Within r2SCAN, MgCo₆As₄ in P6̄m2 is found to have a theoretical E_gap of 0.00 eV. Within HSE06, SrCaAgIn in F-43m is found to have a theoretical E_gap of 0.00 eV. Cs₂LiTiSb₂ in Ibam was studied in HSE06, where its theoretical E_gap equals 1.34 eV. Ca4BiSbO in I4mm was studied in r2SCAN+rVV10, where its theoretical E_gap equals 1.21 eV.